First-principles data

* AgGeP (space group R3m): PET-OMat-S+D3(BJ) (machine-learned potential) G$_{VRH}$ 21.01 GPa, Young's modulus (Voigt–Reuss–Hill average) 56.63 GPa, elastic stiffness constant C$_{11}$ 97.58 GPa, elastic stiffness constant C$_{12}$ 19.80 GPa, elastic stiffness constant C$_{13}$ 31.57 GPa, elastic stiffness constant C$_{33}$ 253.4 GPa